Compound, Space group, Theory, Remark, Largest single-site spin moment (m_max) [Bohr magnetons]
Zr2FeAl3, P63/mmc, LDA+SOC, not the ground state; doubtful, 0.026